Within BLYP, the SnSiGe₂ (101̄0) surface [#186] (hydrogen-terminated film, 3.6 Å thick) is found to have a VBM depth below vacuum of 4.5 eV. Sn on the Sb site (SnSb) (next to 3 Ge and 1 Hg) in HgGeSb₂ [#160] (on 1 of 14 sublattice sites) was studied in DFT-r2SCAN, where its D(E) averaged from about 0.4 eV below to about 0.4 eV above EF equals 0.303 states/eV per atom. Within PET-OMat-S+D3(BJ) (machine-learned potential), a neutral H interstitial (Hᵢ) in zinc-blende beryllium selenide [#216] (Be-rich environment, 54 atoms per supercell) is found to have a ΔEf of 2.2 eV. Within DFT-PBEsol, Pd on the Co site (PdCo) (12-fold site) in Mn₂Co₂₁B₆ [#225] (on 1 of 21 sublattice sites) is found to have a ΔE_sub of 0.3 eV. Within DFT-PBEsol, Ga on the Ge site (GaGe) (next to 3 Ag and 6 Sc) in ScAgGe [#189] (on 1 of 9 sublattice sites) is found to have a unit cell dimension a of 6.821 Å, a c lattice constant of 3.996 Å, a mean dopant-site bond length (CN = 9) of 2.762 Å and a ΔV_atom/V_atom of 0.220 %. Within DFT-PBEsol, the WMo₃N₄ (112̄0) surface [#187] (film thickness 7.1 Å) is found to have a workfunction of 4.4 eV. Zn₆WTeN₈ [#6] was studied in DFT-PBE (remark: doubtful: it includes the strain energy of another functional's geometry), where its mixing enthalpy with respect to Pmn21 Zn₃WN₄ and Pmn21 Zn₃TeN₄ equals 2.133 meV/atom. Ga₄AlSb₅ [#8] was studied in DFT-r2SCAN, where its cell volume per atom equals 29 Å³ per atom.